P diffusion along the (20-21)[1-210] symmetric tilt grain boundary in hcp Ru | DFT (PBEsol) (remark: the same calculation in r2SCAN missed its lab check) | segregation energy relative to the most stable site in bulk Ru (negative = favourable): -1.32 eV
interphase-boundary diffusion of P along coincidence-matched Ru(0001)/Ti-terminated TiN(111), 16:13 supercell match, relative rotation 13.9°, with the strain (0.3% and 0.3%) applied to TiN | DFT (r2SCAN) (remark: this method missed its lab check; an idealized interface) | segregation energy relative to the most stable site in bulk Ru (negative = favourable): -1.39 eV
H diffusion along the coincidence interface of Ru(0001) with Ti(0001), 16:13 coincidence cell, rotation angle 13.9°, Ti strained by 2.2% and 2.2% | RPBE (remark: the same calculation in r2SCAN missed its lab check; an idealized interface; metastable, as the host can rebuild around the defect; the defect probably lies lower away from the interface) | segregation energy relative to the most stable site in bulk Ru (negative = favourable): -0.50 eV